1. transition state in the aqueous oxidation of the Ge-Ge bond of GeH2(GeH3)-GeH3 (a cluster model of germanium) by ClO⁻, 3 further explicit waters, etchant at 1 mol/L, one-step oxidation; at this point: 2 Ge-O bonds form, Ge-Ge breaks and O-Cl breaks: ωB97M-V/SMD//B3LYP-D4 Ge-Ge WBO (bond to leaving group) 0.72, intrinsic atomic orbital (IAO) charge on the Ge center 0.40 e, partial charge on the leaving germanium from intrinsic atomic orbital analysis 0.25 e, Wiberg bond order of the Ge–O bond being formed 0.38
2. transition state in the aqueous oxidation of the Ge-Ge bond of GeH2(GeH3)-GeH3 (a cluster model of germanium) by H2O2 with HF, 3 further explicit waters, etchant at 1 mol/L, its parts already together, one-step oxidation; at this point: 2 Ge-O bonds form, Ge-Ge breaks, O-O breaks and H transfer: ωB97M-V/SMD//B3LYP-D4 (remark: probably too high, as this functional overestimates saddles with a long O-O bond) Ge-Ge WBO (bond to leaving group) 0.71, intrinsic atomic orbital (IAO) charge on the Ge center 0.21 e, partial charge on the leaving germanium from intrinsic atomic orbital analysis 0.40 e, Wiberg bond order of the Ge–O bond being formed 0.19
3. Ge(GeH3)3-GeH3(aq), starting structure, before any attack on the bond at the dash: ωB97M-V/SMD//B3LYP-D4 Ge-Ge WBO (bond to leaving group) 0.98, intrinsic atomic orbital (IAO) charge on the Ge center -0.10 e, partial charge on the leaving germanium from intrinsic atomic orbital analysis 0.29 e, ε_HOMO -9.221 eV, lowest unoccupied molecular orbital (LUMO) energy (state may be diffuse) 1.117 eV
4. the transition state in the aqueous cleavage of the Ge-Ge bond of GeH(SiH3)2-GeH3 (a cluster model of SiGe) by HF, 3 further explicit waters, etchant at 1 mol/L, direct path with no adduct; at this point: Ge-F forms, Ge-Ge breaks and 4 H transfers: ωB97M-V/SMD//B3LYP-D4 Ge-Ge WBO (bond to leaving group) 0.09, intrinsic atomic orbital (IAO) charge on the Ge center 0.47 e, partial charge on the leaving germanium from intrinsic atomic orbital analysis -0.19 e, Wiberg bond order of the Ge–F bond being formed 0.52
5. intermediate in the aqueous oxidation of the Ge-Ge bond of GeHF2-GeH3 (a cluster model of germanium) by peracetic acid, 3 further explicit waters, etchant at 1 mol/L, multistep oxidation; at this point: adduct: ωB97M-V/SMD//B3LYP-D4 Ge-Ge WBO (bond to leaving group) 0.94, intrinsic atomic orbital (IAO) charge on the Ge center 1.08 e, partial charge on the leaving germanium from intrinsic atomic orbital analysis 0.29 e, Ge-O Wiberg bond order (new bond) 0.59
6. second transition state in the aqueous cleavage of the Ge-Ge bond of GeHF2-GeH3 (a cluster model of germanium) by F⁻, 3 further explicit waters, etchant at 1 mol/L, associative path; at this point: Ge-O forms: ωB97M-V/SMD//B3LYP-D4 Ge-Ge WBO (bond to leaving group) 0.90, intrinsic atomic orbital (IAO) charge on the Ge center 1.19 e, partial charge on the leaving germanium from intrinsic atomic orbital analysis 0.22 e, Wiberg bond order of the Ge–O bond being formed 0.13
7. second transition state in the aqueous cleavage of the Ge-Ge bond of Ge(GeH3)(OH)2-GeH3 (a cluster model of germanium) by HF with acetic acid, 3 further explicit waters, etchant at 1 mol/L, its parts already together, associative path; at this point: Ge-Ge breaks and H transfer: ωB97M-V/SMD//B3LYP-D4 Ge-Ge WBO (bond to leaving group) 0.09, intrinsic atomic orbital (IAO) charge on the Ge center 1.36 e, partial charge on the leaving germanium from intrinsic atomic orbital analysis -0.38 e
8. first transition state in the aqueous cleavage of the Ge-Ge bond of Ge(SiH3)2(OH)-GeH3 (a cluster model of SiGe) by OH⁻, 3 further explicit waters, etchant at 1 mol/L, associative path; at this point: Ge-O forms and H transfer: ωB97M-V/SMD//B3LYP-D4 Ge-Ge WBO (bond to leaving group) 0.97, intrinsic atomic orbital (IAO) charge on the Ge center 0.37 e, partial charge on the leaving germanium from intrinsic atomic orbital analysis 0.28 e, Wiberg bond order of the Ge–O bond being formed 0.10